First-principles data

ZnO (zinc(II) oxide), defect pair of a vacant oxygen site and hydrogen in an interstitial position, charge +1, atom: Zn with 3 O at 1.91 Å, 2.3 Å from the defect by r2SCAN ΔSCF (remark: such values missed their lab check, which had only other elements; the H fills the vacancy) -> Zn 2p XPS chemical shift relative to the defect-free host 1.17 eV, initial-state contribution to the Zn 2p core-level shift relative to the perfect crystal 1.35 eV, final-state relaxation contribution to the Zn 2p BE shift from the perfect-lattice value -0.18 eV
monoclinic HfO2 (P21/c), interstitial H next to interstitial N, charge -1, spin 1/2, about C1 symmetry, nucleus: Hf with 7 O at 2.05 to 2.33 Å and 1 N at 2.28 Å, 2.28 Å from the atom with the most spin by DD-PBE0 on HSE06 geometries (remark: this charge is never the stable one; the isotropic part lacks core polarization) -> ¹⁷⁷Hf isotropic hyperfine parameter a_iso -18.4 MHz, axial part (A∥ − A_iso)/2 of the ¹⁷⁷Hf hyperfine tensor 2.09 MHz
wurtzite-type AlN with erbium substituted on 50% of the cation sites, fully relaxed, single Al₂₄Er₂₄N₄₈ SQS, single domain by DFT (LDA) (remark: not checked against measurements) -> stiffness tensor element c11 218 GPa, stiffness tensor element c12 137 GPa, stiffness tensor element c13 125 GPa, stiffness tensor element c33 168 GPa, stiffness tensor element c44 80 GPa
amorphous Ga-Zn-O with Ga:Zn = 5:1, Zn atom (neighbours O at 1.88, 1.89 and 2.03 Å; nearest metal Ga at 3.02 Å; 3.93 Å from the defect) at an O vacancy (charge +1; the missing O was bonded to 3 Ga; nearest metals Ga at 1.6 Å, Ga at 1.7 Å, Ga at 2.6 Å, Ga at 3.3 Å and Ga at 3.4 Å) by DFT (r2SCAN) (remark: a learned potential made the glass; the structure isn't a minimum in HSE06; this form is never the stable one in HSE06) -> s contribution to the local spin moment in the PAW sphere -0.001 electrons, p-orbital spin population in the atom's PAW sphere -0.001 electrons, d component of the site-projected spin magnetisation (PAW sphere) 0.005 electrons